Computed values

single missing O atom in a stack of monoclinic HfO2(010) between two TiN(001) electrodes with 7.5 further O atoms per nm² (2.1 Å from the electrode's outer plane at interface 2, at a site bonded to 2 Hf + 1 Ti, 9.4×10¹³ per cm²) was studied in r2SCAN (remark: one site in one model; includes a wider rearrangement of the stack; not checked against measurements), where its formation energy at the electrode's Fermi level (against O2 molecules) equals 2.83 eV, its scavenging energy to move this site's O into the electrode (negative if favourable) (on an inner site of the electrode's N, which is pushed towards the interface or into it) equals 2.13 eV, its scavenging energy to move this site's O into the electrode (negative if favourable) (in a vacancy of N that the electrode already has) equals -2.36 eV and its energy to move this site's O to the nearer interface (negative if favourable) equals 0.52 eV.

Within r2SCAN, H on O's site in a stack of amorphous HfO2 between TaN(001) electrodes (1.7 Å from the electrode's outer plane at interface 1, at a site bonded to 3 Hf + 1 Ta, 8.0×10¹³ per cm²) (remark: one site in one model; not checked against measurements) is found to have a formation energy at the electrode's Fermi level (against H2 molecules and O2 molecules) of 5.70 eV.

Within LAK, Cl replacing O in the TiN(001)/m-ZrO2(010)/TiN(001) stack with 5.5 additional O per square nanometre (10.4 Å from the electrode's outer plane at interface 1, in the monoclinic ZrO2, at a site bonded to 3 Zr, 9.2×10¹³ per cm²) (remark: one site in one model; not checked against measurements) is found to have a formation energy at the electrode's Fermi level (against Cl2 molecules and O2 molecules) of 4.67 eV.

Zr-site La in TiN(111)/o-phase Hf0.5Zr0.5O2/TiN(111) (2.5 Å from the electrode's outer plane at interface 1, at a site bonded to 6 O, 6.3×10¹³ per cm²) was studied in PBEsol (remark: one site in one model; not checked against measurements), where its formation energy at the electrode's Fermi level (against double hcp La and hcp Zr) equals -0.99 eV.